DFT results

r²SCAN gives the (11-20) face of Al₃In₂P₅ (R3m, #160) (film thickness 8.0 Å) an ionization potential of 5.8 eV.
rVV10 predicts that a sheet of PtS₅SeSn₂ (Cm, #8) (1 ML) (remark: doubtful) has an ionization potential of 6.3 eV.
HSE06 gives the (100) face of Ba₂HfSe₄ (I4/mmm, #139) (film thickness 10.2 Å) an ionization potential of 5.0 eV.
r2SCAN+rVV10 gives a sheet of Bi₂GaSbTe₆ (Pm, #6) (2L) an ionization potential of 5.1 eV.